Computed values

We ran r2SCAN+rVV10 on a vacuum-separated Hf₀.₅Zr₀.₅O₂ (101) slab containing 3 cation planes and constructed from the non-centrosymmetric orthorhombic structure (space group Pca2_1) (polar axis: c, ordering: alternate Hf and Zr planes, adsorbates: none, face labels: by as-cut polarization) (remark: not checked against measurements; the film left that phase as it relaxed, and what it became depends on the search) and found that its excess stress per face along the cell's 5.04 Å edge (positive if tensile) is -1.02 N/m, its excess stress per face perpendicular to the cell's 5.04 Å edge (positive if tensile) is 2.73 N/m and its magnitude of the shear excess stress per face along the cell's 5.04 Å edge is 0.25 N/m.